DFT results

compound & case & functional & remark & result \\
\hline
isolated system of one neutral sulfur atom and one neutral nickel atom & lowest-energy state found, with respect to the isolated atoms & scalar-relativistic LDA & not checked against measurements & interaction energy (0.5 Å apart) 850.5 eV; interaction energy (0.6 Å apart) 486.7 eV; interaction energy (0.7 Å apart) 268.9 eV; interaction energy (0.8 Å apart) 149.1 eV; interaction energy (0.9 Å apart) 85.61 eV; interaction energy (1 Å apart) 50.65 eV \\
gaseous CoH(PF3)4 & 10 Pa diluted in 100 Pa N$_{2}$ & unimolecular rate theory on PBE0-D3(BJ) & the same calculation in ωB97M-V missed its lab check on main-group rates & log10 of an upper bound on the total one-step unimolecular decomposition rate in s⁻¹ (100 °C) -7.1; log10 of an upper bound on the total one-step unimolecular decomposition rate in s⁻¹ (200 °C) -1.2; log10 of an upper bound on the total one-step unimolecular decomposition rate in s⁻¹ (300 °C) 2.6; log10 of an upper bound on the total one-step unimolecular decomposition rate in s⁻¹ (400 °C) 5.2; temperature at which an upper bound on the total one-step unimolecular decomposition rate reaches 0.01 s⁻¹ 185 °C \\
bare Ru(0001) surface & band of the in-plane vibration of H bonded to three Ru (the lower in wavenumber of 2 such; one mode per cell) at the reacting site after the step EtSH → SEt* + H* (EtSH dissociates at a bond to H), supercell cross-section 1.0 nm² & rev-vdW-DF2 & not checked against measurements; the product may have lower forms & infrared intensity (per cell, field normal to the surface) 0.1 km/mol \\
reaction SiH$_{2}$F$_{2}$(a) → SiH$_{2}$F(a) + F(a) on IrSi(011), Si termination, b < a < c axis convention & - & harmonic transition-state theory on RPBE//rev-vdW-DF2 & the path may rise further; only an estimate, as no saddle converged & log10 of the backward rate constant in s⁻¹ (300 °C, per site at unit coverages) -5.4; log10 of the reaction probability per collision from the gas (300 °C) -11.6 \\
dissociation of adsorbed CH$_{3}$NH into adsorbed CH$_{2}$NH and H on Mo(321) & - & harmonic transition-state theory on r²SCAN+rVV10//rev-vdW-DF2 & the same calculation in rev-vdW-DF2 missed its lab check on barriers & log10 of the forward rate constant in s⁻¹ (200 °C) 8.6; log10 of the forward rate constant in s⁻¹ (300 °C) 9.3; log10 of the forward rate constant in s⁻¹ (400 °C) 9.8; log10 of the backward rate constant in s⁻¹ (300 °C, per site at unit coverages) 5.5 \\
OH-terminated α-Al$_{2}$O$_{3}$(1-102) with 4.1 terminal OH nm⁻² and 4.1 bridging OH nm⁻² & band of the O-H stretch of hydrogen-bonded OH bonded to three Al (5 modes per cell), supercell cross-section 1.2 nm² & rev-vdW-DF2 & - & mean length of the stretching bonds 1.030 Å \\
the aqueous cleavage of the Si-N bond of Si(OH)3-NH2 (a cluster model of silicon nitride) by HF & 3 further explicit waters, etchant at 1 mol/L, associative path & ωB97M-V/SMD//B3LYP-D4 & this method missed its lab check; ωB97M-V's Si-N barriers are far below those from measured etch rates & Gibbs energy barrier at 25 °C (largest rise from the reactants or any minimum reached first) 16.5 kJ/mol; log10 of the Eyring rate per bond in s⁻¹ (25 °C, 1 mol/L of etchant) 9.9 \\
P21/c ZrO$_{2}$ co-doped with 6.25% La and 3.12% Ti on the cation sublattice, charge-compensated by vacancies on 1.56% of O sites & relaxed lattice parameters and positions (zero stress), one Zr$_{29}$La$_{2}$TiO$_{63}$ SQS, no configurational averaging & r²SCAN+rVV10 & not checked against measurements & calculated band gap (counting any defect levels) 3.17 eV \\